Simulation summary

tetragonal CoPt₄Ni₄(100) slab in I4/mmm, #139, 15.8 Å thick film | HSE06 | net magnetic moment μ: 0.9 μB per atom